We ran r2SCAN on substitutional Ge on the Al site in aluminium antimonide (charge state +1) and found that its distance of the germanium atom from its nominal lattice position is 0.01 Å.

We ran r2SCAN on substitutional Ge on the P site in B3 aluminum monophosphide (charge state -1) and found that its distance of the germanium atom from its nominal lattice position is 0.00 Å.